DFT results

[GGA-PBEsol] SrNbSbO6 (space group Cm) (remark: doubtful): hole mass (harmonic mean over directions) = 3.639 m_e
[HSE] InGa2AlO6 (space group R-3, No. 148), (0001) plane strained biaxially by +1.5%, remaining dimensions unchanged: calculated band gap = 4.07 eV
[GGA-PBEsol] ScRuCo2C (space group P4/mmm, No. 123): transverse speed of sound in a polycrystal = 3.984 km/s, elastic Debye temperature = 584.8 K
[DSH] perfluoroethylene (C2F4) (space group P2_1/c, No. 14), at a pressure of 2 GPa: calculated band gap = 9.90 eV
[PET-OMAD-S (machine-learned potential)] PtIrSi (space group F-43m) (remark: without LO-TO splitting): highest zone-center phonon = 368 cm⁻¹
[LDA] germanium disulphide (GeS2) (space group Pnnm, No. 58), using the PbS2 cell parameters: calculated smallest direct gap = 0.481 eV
[r2SCAN+D3(BJ)] BCl (space group P4_2/nmc, No. 137), at a pressure of 2 GPa: lowest optical phonon at the zone centre (negative if imaginary) = 26.10 cm⁻¹
[GAM] PtTeCl2 (space group P-1, No. 2) (remark: doubtful): mean electronic relative permittivity = 9.001, long-wavelength refractive index (mean over directions) = 3.000
[GGA-PBEsol] hexagonal Al4SiC4: lowest optical phonon at the zone centre (negative if imaginary) = 80.50 cm⁻¹
[DSH] Cu2ZnSiS4 (space group Pmn21): calculated smallest direct gap = 3.275 eV; vs observed: smallest direct gap 3.48 eV (wurtz-stannite, single crystal, E parallel to c, extrapolated to 0 K, piezoreflectance)
[HSE] ZnCdSeTe (space group R3m): calculated band gap = 0.81 eV
[r2SCAN+D3(BJ)] C2Cl4S2 (space group P2_1/c, No. 14), at a pressure of 1.5 GPa: longest distance from S to its first shell of neighbours = 1.819 Å, change in volume = -9.763 %
[SG4] LiNi2P2 (space group I4/mmm, No. 139), (001) plane strained biaxially by +4.5%, remaining dimensions unchanged (remark: without LO-TO splitting): highest zone-center phonon = 410 cm⁻¹
[r²SCAN] beryllium monoxide (BeO) (space group P4_2/mnm, No. 136), (110) plane strained biaxially by +4.5%, remaining dimensions unchanged: static dielectric constant = 7.9; vs observed: unstrained BeO (P63mc): static permittivity 6.5 (298 K)
[BLYP] MoNi2Al (space group P4/mmm, No. 123): volume = 13.1 Å³ per atom
[GGA-PBEsol] Sc2RhPd (space group Fm-3m, No. 225): density of states within about 0.2 eV of the Fermi level = 0.556 states/eV per atom, mean Fermi velocity = 5.940 10⁵ m/s, Drude plasma energy (mean over directions) = 5.744 eV, resistivity times mean free path, ρλ (mean over directions) = 9.445 10⁻¹⁶ Ω m²
[r²SCAN] Ba2La2Ag2SeS5 (space group Cm, No. 8), using the Sr2La2Ag2SeS5 cell parameters (remark: without LO-TO splitting): highest zone-center phonon = 298 cm⁻¹
[HSE] Sc2Se (space group I4/mmm, No. 139), using the Sc2Te cell parameters (remark: without LO-TO splitting): highest zone-center phonon = 294 cm⁻¹
[GGA-PBEsol] IrAlO4 (space group I4_1md, No. 109): lowest optical phonon at the zone centre (negative if imaginary) = 179.8 cm⁻¹
[SCAN] Na2Pt3Te4 (space group Fmmm, No. 69): density of states within about 0.2 eV of the Fermi level = 0.199 states/eV per atom
[PET-OMAD-S (machine-learned potential)] Y6Al2C (space group Fm-3m, No. 225): bulk modulus = 57 GPa
[GGA-PBEsol] ZrTiTa2Mo6 (space group Amm2): density of states within about 0.2 eV of the Fermi level = 0.838 states/eV per atom
[HSE] TiV2Ga3 (space group Cmmm), -1.2% uniaxial strain along [010]: calculated band gap = 0.00 eV
[r²SCAN] Ir2CuAl (space group Fm-3m) (remark: without LO-TO splitting): highest zone-center phonon = 325 cm⁻¹